CsMo₂O₈Sc (P3̄m1) / r²SCAN / E_f -2.59 eV atom⁻¹
CaPtIn2 (Cmcm) / r²SCAN / atomic volume 22.7 Å³ per atom
Ir₃SiY₂ (R3̄m) / anisotropic Eliashberg theory in r²SCAN / anisotropic Eliashberg T_c (r2SCAN) 2.8 K
perovskite O₃ScY / PBE0, of the electrons alone, at long wavelengths / birefringence Δn 0.047 / refractive index (RI) 2.014
Mn₄Nb₂O₉ (P3̄c1) / HSE06 / mean free path above which phonons carry half of the heat at 300 K (Boltzmann transport, HSE06) 26.4 nm / 4-phonon scattering normalised by total scattering for heat-transporting modes at 300 K (phonon Boltzmann equation, HSE06 hybrid DFT) 10.5 % / fraction of bulk lattice thermal conductivity retained at a grain size of 50 nm at 300 K (HSE06) 67.7 %
Zr6MnZn5 (P4/mmm) / r²SCAN (remark: the magnetic order is undecided) / largest site-resolved magnetic moment 3.39 μB / net magnetization 0.00 T / magnitude of the spin polarization at the Fermi level 0.00 % / magnetic energy difference ΔE = E_other − E_FM (lowest-energy other order) -1 meV per magnetic atom
CdPtY₄ (F4̄3m) / r²SCAN / magnetization M 0.00 μ_B/atom
NiAs-type MgS (P6₃/mmc) / DD-r²SCANH / calculated bandgap energy 5.33 eV
Hf3TiN4 (R-3m) / r²SCAN / electron-phonon resistivity at 300 K 23.1 uOhm cm
Sr2TeBr2 (P-3m1) / HSE06 / calculated bandgap energy 3.75 eV
As₂O₇Tl₄ (202̄1) surface (P3̄m1) / r²SCAN+rVV10 / surface formation energy 0.42 J/m2
Ni₄O₅Zn (C2/m) / Boltzmann equation in r²SCAN+U (remark: without scattering by spins) / r2SCAN+U Boltzmann-transport phonon thermal conductivity anisotropy factor (highest/lowest direction) at T = 300 K 1.50 / r2SCAN+U BTE phonon thermal conductivity κ_ph in the direction of poorest heat conduction at 300 K 15.21 W m⁻¹ K⁻¹ / isotropically averaged lattice contribution to the thermal conductivity at 300 K (DFT+U, r2SCAN functional) 19.3 W m⁻¹ K⁻¹
CaO (P6₃/mmc) / r²SCAN+rVV10 / ρ 2.87 g/cm^3 / E_hull (compound itself excluded from the hull) 121 meV per atom / energy of cohesion 5.69 eV atom⁻¹; vs experiment: CaO (Fm-3m): cohesive energy 1062.5 kJ/mol (298 K, standard enthalpy of atomisation); CaO (cubic, Fm-3m): density 3.34 g/cm³ (298 K)
Ag2SO4 (Fd-3m) / r²SCAN / modulus of rigidity 10 GPa / E 28 GPa
S₂W (R3m) / a thermal average over PBEsol's bands (fitted to HSE06's, with spin-orbit coupling) / electron conductivity effective mass (HSE06) 0.472 m0
Cu2ZnGeTeS3 (P1), temperature: 300 / r²SCAN / largest eigenvalue of κ_lat (r2SCAN, phonon BTE, T = 300 K) 6.66 W m⁻¹ K⁻¹ / isotopically pure average lattice thermal conductivity at 300 K (r2SCAN, BTE) 6.46 W m⁻¹ K⁻¹ / four-phonon contribution to the total scattering rate of heat-carrying phonons at 300 K (BTE, r2SCAN) 11.9 % / mean free path above which phonons carry half of the heat at 300 K (Boltzmann transport, r²SCAN) 132.9 nm / BTE-calculated LTC along the a axis at 300 K using r2SCAN 6.17 W m⁻¹ K⁻¹ / lattice thermal conductivity along the b axis at 300 K (BTE, r2SCAN) 6.44 W m⁻¹ K⁻¹